{"compound": "Ge2TcO6", "space_group": "Pbcn", "system": "pair: Ge Tc", "method": "PET-OMATPES, in a cluster expansion on structures that the potential relaxed and DFT didn't", "remark": "not scaled to DFT", "antisite fraction at 1000 K (MLIP cluster expansion scaled to DFT) [%]": 66.7, "E_ord (MLIP-CE, scaled to DFT) [meV per atom]": 5}